{"formula": "hydroxylated monoclinic HfO2(-111) slab carrying 2.3 bridging and 2.3 terminal OH groups per square nanometer", "case": "band of the symmetric Hf-O stretch of OH bonded to two Hf (mixed with the symmetric Hf-O stretch of O bonded to two Hf; 3 modes per cell) at the reacting site before the step (O)2HfCl2* + H2O → (O)2HfCl(OH)* + HCl (earlier: HfCl4 binds at O-H and loses Cl as HCl, then the grafted group loses Cl as HCl to another O-H), supercell cross-section 1.3 nm²", "xc": "r2SCAN+rVV10", "remark": "such values missed their lab check in r2SCAN+rVV10; less sure, as it couples to atoms that were held", "min. harmonic freq. in the band [1/cm]": 475, "harmonic vibrational frequency of the band's highest mode [1/cm]": 484, "harmonic frequency (E ⊥ surface) [1/cm]": 484, "IR frequency in the harmonic approximation, with the E-field along the surface [1/cm]": 475}
{"formula": "Ru(0001), with a quarter layer of O in hcp hollows (2×2)", "case": "band of the rock of CH3 bonded to Si (the highest in wavenumber of 3 such; 3 modes per cell) at the reacting site after the step SiMe3(NMe2) → SiMe3* + NMe2*, 1.0 nm² cell", "xc": "r2SCAN+rVV10", "remark": "such values missed their lab check in r2SCAN+rVV10; the product may have lower forms", "min. harmonic freq. in the band [1/cm]": 846, "harmonic vibrational frequency of the band's highest mode [1/cm]": 856}
{"formula": "alpha-cristobalite SiO2 (101) surface carrying 4.9 × 10¹⁴ single silanols/cm²", "case": "band of the bend of CH bonded to two C and Ru (mixed with the C-C stretch of CH bonded to two C and Ru; the highest in wavenumber of 5 such; 2 modes per cell) at the reacting site before the step O-Ru(C5H5)* + HCOOH → O-Ru(O2CH)* + CpH (earlier: RuCp2 binds at O-H and loses Cp as CpH), supercell cross-section 1.6 nm²", "xc": "r2SCAN+rVV10", "remark": "such values missed their lab check in r2SCAN+rVV10", "min. harmonic freq. in the band [1/cm]": 1407, "harmonic vibrational frequency of the band's highest mode [1/cm]": 1427}
{"formula": "amorphous InGaZnO4 with a surface OH density of 6.9 nm⁻²", "case": "band of the bend of OH bonded to Ga and In (mixed with the C-C stretch of CH3 bonded to C; the higher in wavenumber of 2 such; 2 modes per cell) at the reacting site after the step O-H* + Si(OEt)4 → O-Si(OEt)3* + EtOH, supercell cross-section 1.2 nm²", "xc": "r2SCAN+rVV10", "remark": "such values missed their lab check in r2SCAN+rVV10; one small patch, and a learned potential made the glass; the product may have lower forms", "min. harmonic freq. in the band [1/cm]": 948, "harmonic vibrational frequency of the band's highest mode [1/cm]": 954}
{"formula": "hydroxylated α-Al2O3(0001) (15.3 bridging OH/nm²)", "case": "band of the torsion of CH3 bonded to Si (mixed with the skeletal bend at OH bonded to two Al; 3 modes per cell) at the reacting site before the step O-SiMe3* + ZnEt2 → O-ZnEt* + SiMe3Et (earlier: SiMe3(NMe2) binds at O-H and loses NMe2 as HNMe2), supercell cross-section 1.4 nm²", "xc": "r2SCAN+rVV10", "remark": "such values missed their lab check in r2SCAN+rVV10; less sure, as it couples to atoms that were held", "min. harmonic freq. in the band [1/cm]": 320, "harmonic vibrational frequency of the band's highest mode [1/cm]": 341, "harmonic frequency (E ⊥ surface) [1/cm]": 331, "IR frequency in the harmonic approximation, with the E-field along the surface [1/cm]": 338}
{"formula": "H-terminated Si(100)-(2×1) (one H per dimer atom)", "case": "band of the O-C stretch of CH3 bonded to O (mixed with the C-C stretch of CH2 bonded to C and Si; 3 modes per cell) at the reacting site after the step Si-H* + Si(nPr)(OMe)3 → Si-Si(nPr)(OMe)2* + MeOH, supercell cross-section 1.2 nm²", "xc": "r2SCAN+rVV10", "remark": "the product may have lower forms", "min. harmonic freq. in the band [1/cm]": 1077, "harmonic vibrational frequency of the band's highest mode [1/cm]": 1104, "harmonic frequency (E ⊥ surface) [1/cm]": 1078, "IR frequency in the harmonic approximation, with the E-field along the surface [1/cm]": 1087}
{"formula": "NH2/NH-terminated β-Si3N4(0001) (6.0 NH2 nm⁻², 6.0 NH nm⁻²)", "case": "band of the bend of NH bonded to two Si (2 modes per cell) at the reacting site before the step N-H* + SiHCl3 → N-SiHCl2* + HCl, supercell cross-section 1.5 nm²", "xc": "r2SCAN+rVV10", "remark": "such values missed their lab check in r2SCAN+rVV10", "min. harmonic freq. in the band [1/cm]": 1206, "harmonic vibrational frequency of the band's highest mode [1/cm]": 1220, "harmonic frequency (E ⊥ surface) [1/cm]": 1220, "IR frequency in the harmonic approximation, with the E-field along the surface [1/cm]": 1210}
{"formula": "clean Mo(110)", "case": "band of the antisymmetric W-F stretch of F bonded to Mo and W (2 modes per cell) at the reacting site before the step WF5* → WF4* + F* (earlier: WF6 dissociates at its bond to F), supercell cross-section 1.1 nm²", "xc": "r2SCAN+rVV10", "remark": "such values missed their lab check in r2SCAN+rVV10", "min. harmonic freq. in the band [1/cm]": 503, "harmonic vibrational frequency of the band's highest mode [1/cm]": 523}
{"formula": "clean Si0.5Ge0.5(001)-2×1", "case": "band of the Si-H stretch of SiH2 bonded to C and Si (2 modes per cell) at the reacting site after the step SiH3CH3(g) → SiH2CH3* + H* (at the two atoms of one dimer (bare Si and bare Si)), 2.5 nm² cell", "xc": "r2SCAN+rVV10", "remark": "the product may have lower forms", "min. harmonic freq. in the band [1/cm]": 2175, "harmonic vibrational frequency of the band's highest mode [1/cm]": 2193, "harmonic frequency (E ⊥ surface) [1/cm]": 2193, "IR frequency in the harmonic approximation, with the E-field along the surface [1/cm]": 2181}
{"formula": "uncovered GaN(10-10)", "case": "band of the antisymmetric Si-C stretch of CH3 bonded to Si (mixed with the rock of CH3 bonded to Si; the higher in wavenumber of 2 such; 2 modes per cell) at the reacting site after the step SiMe3(NMe2) → SiMe3* + NMe2*, supercell cross-section 1.0 nm²", "xc": "r2SCAN+rVV10", "remark": "the product may have lower forms", "min. harmonic freq. in the band [1/cm]": 686, "harmonic vibrational frequency of the band's highest mode [1/cm]": 698}
{"formula": "TiN(111), with a full layer of NH in the places of the next N", "case": "band of the bend of NH bonded to three Ti (9 modes per cell) at the reacting site after the step N-H* + MoO2Cl2 → N-MoO2Cl* + HCl, 0.9 nm² cell", "xc": "r2SCAN+rVV10", "remark": "such values missed their lab check in r2SCAN+rVV10; an idealized termination; the product may have lower forms", "min. harmonic freq. in the band [1/cm]": 639, "harmonic vibrational frequency of the band's highest mode [1/cm]": 725}
{"formula": "clean Ir(111)", "case": "band of the antisymmetric C-H stretch of CH3 bonded to Ir (2 modes per cell) at the reacting site after the step Pt(MeCp)Me3 → Pt(MeCp)Me2* + Me*, supercell cross-section 1.0 nm²", "xc": "r2SCAN+rVV10", "remark": "such values missed their lab check in r2SCAN+rVV10; other bonds also changed, which the equation doesn't show; the product may have lower forms", "min. harmonic freq. in the band [1/cm]": 3078, "harmonic vibrational frequency of the band's highest mode [1/cm]": 3088}
{"formula": "(3 OH + H2O)/AlN(0001) with one adsorbate atop every surface Al", "case": "band of the Al-O stretch of OH2 bonded to Al (mixed with the motion of the slab's own bonds; 3 modes per cell), supercell cross-section 1.0 nm²", "xc": "r2SCAN+rVV10", "remark": "the slab has an unscreened polarization field; noisy force constants", "min. harmonic freq. in the band [1/cm]": 599, "harmonic vibrational frequency of the band's highest mode [1/cm]": 608, "harmonic frequency (E ⊥ surface) [1/cm]": 607, "IR frequency in the harmonic approximation, with the E-field along the surface [1/cm]": 602}
{"formula": "anatase TiO2(001) bearing 4.7 terminal OH per nm²", "case": "band of the bend of OH bonded to Ti (mixed with the Ti-O stretch of OH bonded to Ti; the 2nd highest in wavenumber of 4 such; 2 modes per cell), supercell cross-section 1.3 nm²", "xc": "r2SCAN+rVV10", "remark": "such values missed their lab check in r2SCAN+rVV10; the real surface's full reconstruction is left out", "min. harmonic freq. in the band [1/cm]": 864, "harmonic vibrational frequency of the band's highest mode [1/cm]": 890}